Simulation summary

TASK run on Si dangling bond (backed by two O and one Si) with added S near the interface of SiO2 on Si(110), z = 1.4 Å into amorphous SiO2, with z = 0 at interface 1 (remark: one site in one model; shallow levels aren't counted; a lower structure may be missing; the passivant also bonds to other atoms) finished: stable charge state throughout the Si band gap = -1 e
HISS run on interstitial Si near the interface of Si4O5N2 on Si(001), 1.6 Å into the Si from interface 1, bonded to 1 N + 1 O + 1 Si at charge +2, bonded to 2 Si at charge -1 (remark: one site in one model; shallow levels aren't counted; the defect moves or rebonds away from this site) finished: stable charge state throughout the Si band gap = 0.00 e